DFT results

Sc₃GaAl₃N₇ in R3m, rhombohedral (+2% axial strain along [11̄00] at fixed cross-section) was studied in r²SCAN (remark: doubtful), where its average electron effective mass equals 0.48 m0.

Within SOGGA11, trilead tetraoxide in Pbam, orthorhombic (under uniaxial strain of +0.5% in the [100] direction) is found to have an average electron effective mass of 0.57 m0.

Within r²SCAN, ScBiIn₂O₆ in P6̄m2, hexagonal (in the unit cell of YBiIn₂O₆) is found to have an average electron effective mass of 0.50 m0.

Within GGA-PBEsol, Sr₃Y₂MoO₉ in P3̄m1, trigonal (in the unit cell of Ba₃Y₂MoO₉) is found to have an average electron effective mass of 0.80 m0.

Within MGGAC, C₈H₆Se₂ in P2₁/c, monoclinic (under an applied pressure of 4 GPa) (remark: doubtful) is found to have an average electron effective mass of 1.61 m0.

alpha-elemental nitrogen in Pa3̄, cubic (+2.25% shear deformation between [001] and [110]) was studied in HSE06+D3(BJ), where its average electron effective mass equals 1.52 m0.

Within HSE06+D3, CS2 in Pbcn (at 0.5 GPa) (remark: doubtful) is found to have an average electron effective mass of 1.28 m0.

CdZn₂HgTe₄ in I4̄, tetragonal was studied in r²SCAN, where its average electron effective mass equals 0.07 m0.